Calculated properties

* one H2 molecule on free-standing monolayer H-phase MoS2 with a seven-atom vacancy of one Mo and its six S neighbours, at the vdW adsorption minimum: RPBE-D3(0) on r²SCAN+rVV10 geometries (remark: the molecule can also react with the sheet) total spin magnetic moment 6 Bohr magnetons
* V_O–F complex near the Al2O3/GaN(0001) interface, depth 1.1 Å in a-Al2O3 from interface 1 with the Ga face (0001) of GaN: HSE06 (remark: one site in one model) net spin magnetic moment in charge state 0 1 Bohr magnetons, shortest bond length of the F atom, to Al, charge state 0 1.730 angstrom, intrinsic atomic orbital (IAO) partial charge of F in charge state 0 -0.48 e, maximum Hirshfeld spin moment on a single atom (Ga), charge state 0 0.44 Bohr magnetons
* regular As-As bond with added H and F near the interface of Al2O3 on As-terminated In0.5Ga0.5As(001), in the In0.5Ga0.5As, 1.2 Å away from interface 1 with Al2O3, top (001) face, arsenic termination: HSE06 (remark: one site in one model; the defect moves or rebonds away from this site) net spin magnetic moment in charge state +2 0.00 Bohr magnetons
* near-interface V_O plus F for SiO2 on Si(001) (interface model 3), distance from interface 1 into the amorphous SiO2: 1.8 Å: HSE06 (remark: one site in one model) net spin magnetic moment in charge state +1 0.00 Bohr magnetons, shortest bond length of the F atom, to Si, charge state +1 1.682 angstrom, intrinsic atomic orbital (IAO) partial charge of F in charge state +1 -0.48 e
* N_2O≡Si• dangling bond with added Cl, near the Si2N2O/Si(001) interface, distance from interface 2 into the amorphous Si2N2O: 3.4 Å: HSE06 (remark: one site in one model) net spin magnetic moment in charge state 0 0.00 Bohr magnetons, shortest bond length of the Cl atom, to Si, charge state 0 2.017 angstrom, intrinsic atomic orbital (IAO) partial charge of Cl in charge state 0 -0.24 e
* substitutional C on an O site with added H near the amorphous Al2O3/amorphous InGaZn4O7 interface, distance from interface 1 into the amorphous Al2O3: 0.3 Å: HSE06 (remark: one site in one model) net spin magnetic moment in charge state -1 0.00 Bohr magnetons
* V_O–F complex near the a-SiO2/1L-MoS2 interface, distance from interface 1 into the amorphous SiO2: 1.8 Å: HSE06+D3(BJ) (remark: one site in one model) net spin magnetic moment in charge state 0 1 Bohr magnetons, shortest bond length of the F atom, to Si, charge state 0 1.578 angstrom, intrinsic atomic orbital (IAO) partial charge of F in charge state 0 -0.54 e, maximum Hirshfeld spin moment on a single atom (Si), charge state 0 0.61 Bohr magnetons
* O_i point defect near the interface of a-HfO2 on a-InGa3Zn2O8, 0.3 Å inward from interface 1 in amorphous InGa3Zn2O8, bonded to 1 O + 2 Zn at q = +1 and to 2 Hf + 2 Zn at q = -2: HSE06 (remark: one site in one model) net spin magnetic moment in charge state +1 1 Bohr magnetons, nearest-neighbor distance of the O atom, to O, charge state +1 1.295 angstrom, intrinsic atomic orbital (IAO) partial charge of O in charge state +1 -0.32 e, maximum Hirshfeld spin moment on a single atom (O), charge state +1 0.48 Bohr magnetons
* (V_N + H) near the interface of polar-oriented Al0.25Ga0.75N with overlying Si3N4, 1.2 Å into amorphous Si3N4 from interface 1 (metal-polar Al0.25Ga0.75N(0001)/Si3N4): HSE06 (remark: one site in one model) net spin magnetic moment in charge state +1 1 Bohr magnetons, shortest bond length of the H atom, to Si, charge state +1 1.516 angstrom, intrinsic atomic orbital (IAO) partial charge of H in charge state +1 -0.16 e, maximum Hirshfeld spin moment on a single atom (Si), charge state +1 0.33 Bohr magnetons
* substitutional C on an O site with added F near the amorphous Al2O3/amorphous InGaZnO4 interface, distance from interface 1 into the amorphous InGaZnO4: 1.2 Å: HSE06 (remark: one site in one model) net spin magnetic moment in charge state +4 1 Bohr magnetons, maximum Hirshfeld spin moment on a single atom (C), charge state +4 0.49 Bohr magnetons
* C dangling bond (backed by three Si, a C adatom over a second-layer C) with added OH near the interface of SiO2 on the polar faces of 4H-SiC, 0.4 Å into a-SiO2 from interface 1 (a-SiO2 on Si-face (0001) 4H-SiC): HSE06 (remark: one site in one model; the defect moves or rebonds away from this site; its depth differs with its charge) net spin magnetic moment in charge state +2 0.00 Bohr magnetons
* one Si atom on a free-standing graphene sheet with the six carbons of one ring removed, transition-state structure for through-plane transport: HSE06-D3(BJ) on r²SCAN+rVV10 geometries (remark: the top is no saddle, but the path's highest minimum; the spin state depends on the k-mesh) total spin magnetic moment 0.00 Bohr magnetons, largest absolute site moment pointing against the main moment, in its PAW sphere 0.57 Bohr magnetons, maximum atomic magnetic moment, absolute value integrated over the PAW sphere 0.58 Bohr magnetons
* N on O's site near the interface of amorphous Al2O3 on amorphous InGa3Zn2O8, 6.3 Å into the amorphous InGa3Zn2O8 from interface 1, at a site bonded to 1 Ga + 2 In + 1 Zn: HSE06 (remark: one site in one model; its depth differs with its charge) net spin magnetic moment in charge state +2 1 Bohr magnetons, shortest bond length of the N atom, to O, charge state +2 1.328 angstrom, intrinsic atomic orbital (IAO) partial charge of N in charge state +2 -0.46 e, maximum Hirshfeld spin moment on a single atom (N), charge state +2 0.58 Bohr magnetons
* As vacancy near the pseudomorphic In0.5Al0.5As/In0.5Ga0.5As(001) interface, In0.5Al0.5As side of interface 1, d = 2.2 Å, NN = 2 Al + 2 In: HSE06 (remark: one site in one model) net spin magnetic moment in charge state +2 1 Bohr magnetons, shortest distance between In atoms on opposite sides of the vacancy, charge state +2 3.95 angstrom, maximum Hirshfeld spin moment on a single atom (In), charge state +2 0.24 Bohr magnetons
* In vacancy near the pseudomorphic In0.5Ga0.5As/InP(001) interface, 5.1 Å inside the In0.5Ga0.5As layer from interface no. 1, 4-fold As coordination: HSE06 (remark: one site in one model; the defect moves or rebonds away from this site) net spin magnetic moment in charge state +3 0.00 Bohr magnetons, shortest distance between As atoms on opposite sides of the vacancy, charge state +3 2.48 angstrom
* an O vacancy near the interface of HfO2/SiO2 on Si(110), 0.1 Å into the amorphous HfO2 from interface 2, the first interface of SiO2 with HfO2, at a site bonded to 2 Hf + 1 Si: HSE06 (remark: one site in one model) net spin magnetic moment in charge state +1 1 Bohr magnetons, closest Si···Hf approach across the vacancy at charge state +1 3.39 angstrom, maximum Hirshfeld spin moment on a single atom (Si), charge state +1 0.60 Bohr magnetons
* O interstitial near the o-HfO2(100)/a-SiO2 interface, host a-SiO2, depth from interface 1: 1.2 Å, bonded neighbors: 2 O at q = +2, 1 Hf and 1 Si at q = -2: HSE06 (remark: one site in one model) net spin magnetic moment in charge state -1 1 Bohr magnetons, shortest bond length of the O atom, to Si, charge state -1 1.647 angstrom, intrinsic atomic orbital (IAO) partial charge of O in charge state -1 -0.50 e, maximum Hirshfeld spin moment on a single atom (O), charge state -1 0.86 Bohr magnetons
* a regular Si-Si bond with added H and OH near the interface of Si4O5N2 on Si(001), 1.0 Å into the Si from interface 1: HSE06 (remark: one site in one model) net spin magnetic moment in charge state 0 0.00 Bohr magnetons
* In-for-Se substitution in a freestanding 1T-phase PtSe2 monolayer: HSE06 (remark: such sites, shapes and spins missed their lab check) net spin polarization N_↑ − N_↓ in the +1 charge state 0.0 Bohr magnetons, nearest-neighbor distance of the In atom (to Pt) in the +1 charge state 3.30 angstrom, Bader charge of the In atom in charge state +1 0.61 e, net spin polarization N_↑ − N_↓ in the 0 charge state 3 Bohr magnetons, nearest-neighbor distance of the In atom (to Pt) in the 0 charge state 2.79 angstrom, Bader charge of the In atom in charge state 0 0.70 e
* interstitial O near the SiO2/Al0.25Ga0.75N interfaces on both polar faces, 0.4 Å into the amorphous SiO2 from interface 2, the N face, (000-1), of Al0.25Ga0.75N against SiO2, bonded to 1 N + 1 Si at charge +1, bonded to 1 Al + 1 Ga + 1 Si at charge -2: HSE06 (remark: one site in one model) net spin magnetic moment in charge state -1 1 Bohr magnetons, shortest bond length of the O atom, to Si, charge state -1 1.585 angstrom, intrinsic atomic orbital (IAO) partial charge of O in charge state -1 -0.81 e, maximum Hirshfeld spin moment on a single atom (N), charge state -1 0.56 Bohr magnetons
* an O vacancy near the interface of SiO2 on GaN(1-100), 3.9 Å into the amorphous SiO2 from interface 1, at a site bonded to 2 Si: HSE06 (remark: one site in one model) net spin magnetic moment in charge state +1 1 Bohr magnetons, shortest distance between Si atoms on opposite sides of the vacancy, charge state +1 2.70 angstrom, maximum Hirshfeld spin moment on a single atom (Si), charge state +1 0.30 Bohr magnetons
* O vacancy near the interface of SiO2 on relaxed Si0.25Ge0.75(001), interface 1, depth 4.0 Å into a-SiO2, 2 silicon neighbors: HSE06 (remark: one site in one model) net spin magnetic moment in charge state +1 1 Bohr magnetons, shortest distance between Si atoms on opposite sides of the vacancy, charge state +1 4.24 angstrom, maximum Hirshfeld spin moment on a single atom (Si), charge state +1 0.67 Bohr magnetons
* regular Si-Si bond with added 2 F near the interface of SiO2 on Si0.5Ge0.5(001) strained to Si, 1.6 Å from interface 1 on the Si0.5Ge0.5 side: HSE06 (remark: one site in one model) net spin magnetic moment in charge state +2 0.00 Bohr magnetons
* extra oxygen atom in an interstitial position near the boundary between Al2O3 (amorphous) and In2O3(001) (bixbyite), 0.0 Å into the amorphous Al2O3 from interface 2, bonded to 2 Al + 1 O at charge +2, bonded to 4 In at charge -2: HSE06 (remark: one site in one model) net spin magnetic moment in charge state +1 1 Bohr magnetons, nearest-neighbor distance of the O atom, to O, charge state +1 1.473 angstrom, intrinsic atomic orbital (IAO) partial charge of O in charge state +1 -0.44 e, maximum Hirshfeld spin moment on a single atom (O), charge state +1 0.69 Bohr magnetons
* Sb_Ge at a Ge dangling bond with two Ge and one O back-bonds near the Ge(001)/Al2O3 interface, in the germanium, 0.8 Å away from interface 1 with Al2O3, top (001) face: HSE06 (remark: one site in one model) net spin magnetic moment in charge state 0 0.00 Bohr magnetons, shortest bond length of the Sb atom, to O, charge state 0 2.104 angstrom, intrinsic atomic orbital (IAO) partial charge of Sb in charge state 0 0.61 e
* an N vacancy with added H near the interface of Si3N4 on Si(001), 0.3 Å into the amorphous Si3N4 from interface 1: HSE06 (remark: one site in one model; the passivant doesn't stay bonded at the defect) net spin magnetic moment in charge state +2 0.00 Bohr magnetons, shortest bond length of the H atom, to N, charge state +2 1.026 angstrom, intrinsic atomic orbital (IAO) partial charge of H in charge state +2 0.29 e
* W on Ga's site with added H near the interface of amorphous Al2O3 on β-Ga2O3(-201), at a depth of 7.0 Å inside the β-Ga2O3, measured from interface 1: HSE06 (remark: one site in one model; the passivant doesn't stay bonded at the defect; its depth differs with its charge) net spin magnetic moment in charge state +1 3 Bohr magnetons, maximum Hirshfeld spin moment on a single atom (W), charge state +1 2.36 Bohr magnetons
* V_O defect in the interface region of HfO2 on Ge(001), lower Ge(001) face, interface 2 with a-HfO2, site 3.5 Å into the HfO2, bonded to 3 Hf: HSE06 (remark: one site in one model) net spin magnetic moment in charge state +2 0.00 Bohr magnetons, shortest distance between Hf atoms on opposite sides of the vacancy, charge state +2 3.82 angstrom
* O vacancy with 2 added H near the interface of Al2O3 on Ga-terminated GaAs(001), 0.1 Å into the amorphous Al2O3 from interface 1, the upper cation-terminated (001) face of GaAs against Al2O3: HSE06 (remark: one site in one model) net spin magnetic moment in charge state +1 1 Bohr magnetons, maximum Hirshfeld spin moment on a single atom (Ga), charge state +1 0.38 Bohr magnetons
* interstitial O near the interface of orthorhombic Hf0.5Zr0.5O2(100) on amorphous Al2O3, 4.4 Å into the amorphous Al2O3 from interface 1, bonded to 3 Al at charge 0, bonded to 3 Al at charge -2: HSE06 (remark: one site in one model; the defect moves or rebonds away from this site) net spin magnetic moment in charge state 0 0.00 Bohr magnetons, shortest bond length of the O atom, to Al, charge state 0 1.786 angstrom, intrinsic atomic orbital (IAO) partial charge of O in charge state 0 -0.89 e
* complex of one oxygen vacancy and 2 hydrogen atoms near the a-ZrO2/a-SiO2 interface, distance from interface 1 into the amorphous ZrO2: 1.2 Å: HSE06 (remark: one site in one model; the passivant doesn't stay bonded at the defect) net spin magnetic moment in charge state +3 1 Bohr magnetons, maximum Hirshfeld spin moment on a single atom (Zr), charge state +3 0.38 Bohr magnetons
* free-standing 2H-MoTe2 monolayer containing Ti_Mo beside V_Te: HSE06 (remark: such sites, shapes and spins missed their lab check) net spin polarization N_↑ − N_↓ in the +2 charge state 0.0 Bohr magnetons, nearest-neighbor distance of the Ti atom (to Te) in the +2 charge state 2.62 angstrom, Bader charge of the Ti atom in charge state +2 1.43 e, net spin polarization N_↑ − N_↓ in the +1 charge state 1 Bohr magnetons